Computed values

r²SCAN+D4 gives the (010) face of sinoite (Si2N2O) (film 11.1 angstroms in thickness) (remark: doubtful: it includes the strain energy of another functional's geometry) a surface energy of 2.4 J/m2.